crystal & space group & system & theory & remark & result \\
\hline
conversion of [SiF$_3$(SiH$_2$BH$_3$)]⁻ and HF to [SiH$_3$(BH$_3$)]⁻ and SiF$_4$ in water & - & undissociated molecules at 1 mol/L in pure water, no explicit solvent & ωB97M-V/SMD//B3LYP-D4 & checked against only a few measurements; the continuum hydrates HF too weakly; continuum solvation is poor at so high a charge & change in Gibbs energy on reaction at 25 °C -105.6 kJ mol⁻¹; change in electronic energy on reaction -96.4 kJ mol⁻¹ \\
diffusion of the pair of substitutional Ni and a vacancy on Al sites along the (112)[1-10] symmetric tilt grain boundary in θ-CuAl2 & - & - & r²SCAN & not checked against measurements; the defect's lowest form includes an antisite, and might come apart; a path might leave an antisite behind; a lower path may exist & migration barrier E$_m$, [1-10] direction 1.62 eV; migration barrier E$_m$, [11-1] direction 1.62 eV; lowest activation energy for migration along the boundary minus that in the bulk 0.75 eV; migration barrier in the easiest direction minus the bulk's, plus the segregation energy -1.37 eV \\
supported Mo_6 cluster on bare hex-La$_2$O$_3$(0001) & - & lowest form found, unreacted with the surface & r2SCAN+rVV10 & this method missed its lab check & binding energy per atom relative to isolated adatoms (positive = bound) 2.75 eV; E_(N−1) + E$_1$ − E$_N$ (adsorbed clusters and isolated adatom) 3.81 eV; excess energy per atom relative to the bulk metal 2.43 eV; average binding energy per atom of the supported cluster, free-atom reference (positive = bound) 3.56 eV; fragmentation energy, N → 4 + 2 atoms, both fragments adsorbed 3.69 eV; fragmentation energy, N → 3 + 3 atoms, both fragments adsorbed 3.70 eV \\
ordered Mg$_{0.75}$Cd$_{0.25}$Te & P-43m & fluorine interstitial defect (F$_\text{i}$), an ordered alloy, with the pure elements as reservoirs & HSE & a lower state may be missing; not checked against measurements & E$_{form}$ (E$_F$ at midgap) -3.53 eV; thermodynamically stable charge state at E$_F$ = E$_{VBM}$ + E$_g$/2 -1 e; E$_f$(q = +1, E$_F$ = E$_{VBM}$) -3.21 eV; E$_f$(q = -1, E$_F$ = E$_{VBM}$) -2.16 eV \\
GaN & - & vacant gallium site next to magnesium at the gallium position (Va$_\text{Ga}$–Mg$_\text{Ga}$), net spin 2 μB at charge 0 and 3 μB at charge -1, in a metastable form at charge 0 & r²SCAN & may be a broken-symmetry spin state; the spin is unsure; such energies were too low in their lab check & vertical emission energy for radiative capture of an electron by the defect in charge state 0 1.63 eV; vertical photoionisation energy for electron release from charge state -1 2.25 eV; vertical emission energy for radiative hole capture at charge state -1 0.12 eV; E$_{abs}$ for hole photoemission to the valence band from q = 0 (vertical) 0.73 eV \\
amorphous multicomponent oxide with In, Ga and Zn cations in a mole ratio of 2:1:2 & - & O atom (bonded to 1 In, 1 Ga and 1 Zn; 2.67 Å from the defect) at interstitial H (charge -1; as H on metal; nearest metals In at 1.8 Å, In at 2.2 Å, Ga at 2.7 Å, Zn at 2.8 Å and Ga at 2.9 Å) & r²SCAN & such values missed their lab check; a learned potential made the glass; usually not the lowest form at this charge & C_Q(¹⁷O) 4.15 MHz; quadrupolar asymmetry 0.17 \\
AlN & - & germanium at the aluminum position next to boron at the aluminum position (Ge$_\text{Al}$–B$_\text{Al}$), charge 0, spin 1/2, about C1 symmetry, nucleus: N with 1 B at 1.58 Å, 2 Al at 1.93 to 1.95 Å and 1 Ge at 2.08 Å, 2.08 Å from the atom with the most spin & HSE & this charge is never the stable one & ¹⁴N principal hyperfine coupling constant (smallest in magnitude) 86.6 MHz; intermediate-magnitude principal value of the ¹⁴N hyperfine tensor 87.0 MHz; largest-magnitude principal value of the ¹⁴N hyperfine tensor 118 MHz; core-polarization contribution to the ¹⁴N isotropic hyperfine coupling constant -9.14 MHz \\
a-InGaO (In:Ga = 1:5) & - & O atom (bonded to 2 In and 2 Ga at 1.88 to 2.33 Å), defect-free, quenched sample 4 & HSE06 on r2SCAN geometries & such values missed their lab check; a learned potential made the glass; the sign means little, as η is near 1 & C_Q(¹⁷O) -2.36 MHz \\